{"compound": "γ-Ca2GeO4", "system": "Ge-on-Ca antisite, site 4a at 0 0 0", "method": "r2SCAN with HSE06 band edges", "remark": "further charges may be stable", "emission width at 300 K (hole capture at charge 0) [eV]": 0.71}
{"compound": "AgInTe2", "space_group": "I-42d", "method": "r2SCAN+rVV10 with HSE06 band edges", "p type limit above valence band [eV]": -0.11, "n type limit below conduction band [eV]": 0.20}
{"compound": "ZnBr2", "space_group": "I4_1/acd", "system": "self-trapped electron polaron", "method": "r2SCAN+rVV10", "remark": "no self-trapped carrier was found", "trapping energy [eV]": 0.00}
{"compound": "hexagonal perovskite Ba5Ta4O15", "system": "(01-11) surface, BaO-terminated, with Ba beneath, from the bulk band edges", "method": "HSE06", "electron affinity [eV]": 0.38}
{"compound": "CdZnSe2", "space_group": "Cm", "system": "vanadium dopant on a Zn site, site 2a at 0.49 0 0.48", "method": "r2SCAN+rVV10 with HSE06 band edges", "emission width at 300 K (hole capture at charge 0) [eV]": 0.34}
{"compound": "InAlP2", "space_group": "P-4m2", "system": "Al vacancy defect", "method": "HSE06", "remark": "further charges may be stable", "transition level above valence band (+3/+1) [eV]": 0.33, "transition level below conduction band (+3/+1) [eV]": 1.94, "transition level above valence band (+1/-3) [eV]": 1.31, "transition level below conduction band (+1/-3) [eV]": 0.96}
{"compound": "RhAsO4", "space_group": "I4_1md", "system": "(110) surface, terminated by 2 O, with RhAs beneath, from the bulk band edges", "method": "HSE06", "ionization energy [eV]": 7.46}
{"compound": "GaAs", "system": "O dopant on an As site next to a Te dopant on an As site", "method": "HSE06", "binding energy (positive if they attract) (O_As(+1) + Te_As(+1) → O_As–Te_As(+2)) [eV]": -0.14}
{"compound": "LaPd", "space_group": "Cmcm", "system": "(010) surface, La-terminated, with Pd beneath", "method": "r2SCAN", "work function [eV]": 2.50}
{"compound": "ferroelectric orthorhombic ZrO2", "system": "P in an interstitial position", "method": "HSE06", "transition level above valence band (+5/+3) [eV]": 2.65, "transition level below conduction band (+5/+3) [eV]": 2.85, "transition level above valence band (+3/+1) [eV]": 3.39, "transition level below conduction band (+3/+1) [eV]": 2.12, "transition level above valence band (+1/-1) [eV]": 3.93, "transition level below conduction band (+1/-1) [eV]": 1.57}
{"compound": "Sr3P3N7", "space_group": "P2/c", "system": "neutral N vacancy defect, site 4g at 0.33 0.01 0.1, N-rich", "method": "r2SCAN", "unrelaxed formation energy [eV]": 4.02, "change of net moment [μB]": 1}
{"compound": "CdZnS2", "space_group": "P-4m2", "system": "S-on-Zn antisite", "method": "r2SCAN with HSE06 band edges", "transition level above valence band (-1/-2) [eV]": 1.83, "transition level below conduction band (-1/-2) [eV]": 0.71}
{"compound": "LaFe9Si4", "space_group": "I4/mcm", "system": "Bi in dilute solid solution", "method": "r2SCAN", "remark": "it replaces Si", "heat of solution at saturation [eV]": 3.14, "change of volume [Å³ per solute atom]": 17.7}
{"compound": "PtP2S6", "space_group": "C2", "system": "O dopant on a S site, site 4c at 0.24 -0.0 0.76", "method": "HSE06", "transition level above valence band (0/-1) [eV]": 1.45, "transition level below conduction band (0/-1) [eV]": 0.46}
{"compound": "MgV8O20", "space_group": "Pm", "system": "(001) surface, ending in O over O and, on the other side, ending in O over O, O and V", "method": "r2SCAN+rVV10", "mean surface energy [J/m²]": 0.24, "cleavage energy [meV/Å²]": 29.4, "mean tensile surface stress averaged over directions [N/m]": 0.3}
{"compound": "CdZn2S3", "space_group": "Cc", "system": "(33-1) surface, CdZn2S3-terminated, with CdZn2S3 beneath, from the bulk band edges", "method": "r2SCAN", "ionization energy [eV]": 6.32}